DFT results

Calculations on a defect pair of a fluorine-on-carbon substitution and a vanadium-on-silicon substitution in 4H-SiC (4H polytype, charge 0, spin 1, on the hexagonal site of Si and the quasi-cubic site of C, about Cs symmetry, nucleus: C with 3 Si at 1.85 to 1.86 Å and 1 V at 1.99 Å, 1.99 Å from the atom with the most spin) with r2SCAN on HSE06 geometries yield a N↑ − N↓ in the atom's Voronoi cell of -0.019 electrons.
With r2SCAN on HSE06 geometries, we obtain for Sn on Hf's site next to W on Hf's site in monoclinic HfO2 (space group P21/c) (charge -1, spin 1/2, about C1 symmetry, nucleus: W with 7 O at 2.03 to 2.18 Å, part of the defect and with the most spin) (remark: this charge is never the stable one; may be spin-contaminated) a N↑ − N↓ in the atom's Voronoi cell of 1.376 electrons.